DFT results

Within DFT-PBEsol, Na$_{6}$O$_{2}$BrCl in Fm-3m (remark: doubtful: the cell and its end members may not have kept one structure) is found to have a ΔH$_{mix}$ relative to Na$_{3}$OCl (Pm-3m) and Na$_{3}$OBr (Pm-3m) of 0.988 meV atom⁻¹.